Computed values

compound  space group  theory  remark  m<sub>e</sub>* [m0]
Ba2AsH  P4/nmm  mBJ  -  0.51
Rb<sub>2</sub>CdSn  Cmcm  r2SCAN  -  0.59
Sr<sub>2</sub>TeBr<sub>2</sub>  R-3m  TASK  -  0.67
Al3B2As5  Imm2  LDA  -  0.30
Mo<sub>3</sub>S<sub>2</sub>SeTe<sub>3</sub>  Cm  rVV10  doubtful  0.63
BeHgZn2S4  R3m  r2SCAN  -  0.20
K3Na3Cd3SnPb2S12  C2  PBEsol  doubtful: it relaxed to a cell whose proportions differ from the given one's by over 8%  0.36
Ag3AsS4  I-42m  r2SCAN  -  0.15